{"formula": "RhInBr6", "sg": "C2", "xc": "DFT (LDA)", "remark": "doubtful", "hole effective mass (harmonic mean over directions) [m0]": 1.576}